First-principles data

the EuIrSn2 (001) surface (Cmcm) (3.7 Å thick film) was studied in HISS, where its electronic density of states near the Fermi level (within about 0.2 eV) equals 0.491 states/eV per atom, its DOS spin polarization near EF equals 29.82 % and its maximum spin magnetic moment on a single atom equals 6.951 Bohr magnetons.
Within GGA-PBEsol, the Fe2Pt2Ni3 (100) surface (C2/m) (4.1 Å thick film) is found to have an electronic density of states near the Fermi level (within about 0.2 eV) of 1.276 states/eV per atom, a DOS spin polarization near EF of -66.99 % and a maximum spin magnetic moment on a single atom of 2.991 Bohr magnetons.